DFT results

At the transition-state theory on r2SCAN+rVV10 level, the etch step (*O)3SiF + CF4(g) → (*O)2SiF2 + *OCF3 (CF4 breaking the Si-O back bond) on OH-functionalized amorphous SiO2 at 4.1 OH/nm² (at the Si that starts bonded to F at 1.56, O at 1.61, O at 1.62 and O at 1.63 Å, whose 1.63 Å bond breaks, 1.45 nm² cell) (remark: this method missed its lab check on barriers; one patch of a glass that a learned potential made; one site of one small amorphous model; the surface is metastable, as it has a lower form) shows a log10 of the elementary-step rate per free surface site in s⁻¹ from the gas at p = 1 Torr and T = 25 °C of -39.2, a log10 of the elementary-step rate per free surface site in s⁻¹ from the gas at p = 1 Torr and T = 250 °C of -21.4, a log10 of the elementary-step rate per free surface site in s⁻¹ from the gas at p = 1 Torr and T = 600 °C of -11.7, a log₁₀[k(25 °C)/s⁻¹] for reaction from the adsorbed complex of -38.8, a log₁₀[k(250 °C)/s⁻¹] for reaction from the adsorbed complex of -17.0 and a log₁₀[k(600 °C)/s⁻¹] for reaction from the adsorbed complex of -5.4.

At the transition-state theory on rev-vdW-DF2//r2SCAN+rVV10 level, the etch step (*Si)SiF3 + H2O2(g) → *Si(OH) + SiF3(OH)(g) (H2O2 breaking the last Si-Si back bond; once the site has reacted with 2 HF) on Si(111), with one H on each top Si atom (1.15 nm² cell) (remark: r2SCAN+rVV10 missed its lab check on barriers; a lower path may exist) shows a log10 of the gas-surface reaction rate per open site in s⁻¹ at 1 Torr and 25 °C, gas phase as the initial state of -4.5, a log10 of the gas-surface reaction rate per open site in s⁻¹ at 1 Torr and 250 °C, gas phase as the initial state of -1.8, a log10 of the gas-surface reaction rate per open site in s⁻¹ at 1 Torr and 600 °C, gas phase as the initial state of -0.1, a log10 of the rate coefficient in s⁻¹ for crossing the activation barrier from the adsorbed state, 25 °C of 2.2 and a log10 of the rate coefficient in s⁻¹ for crossing the activation barrier from the adsorbed state, 250 °C of 6.3.